Simulation summary

Within r2SCAN, Ca₂GeO₄ (Fddd, no. 70) is found to have a mean electronic relative permittivity of 3.111 and a long-wavelength refractive index (mean over directions) of 1.764. Within SG4, BaTa₂O₆ (C2/m, no. 12) is found to have a mean electronic relative permittivity of 3.884 and a long-wavelength refractive index (mean over directions) of 1.971. Within PBEsol, MgPtO₃ (R3c, no. 161) (remark: doubtful) is found to have a mean electronic relative permittivity of 9.348 and a long-wavelength refractive index (mean over directions) of 3.057. MgZrRhIn (F-43m, no. 216) was studied in PBEsol (remark: doubtful), where its mean electronic relative permittivity equals 23.15 and its long-wavelength refractive index (mean over directions) equals 4.811.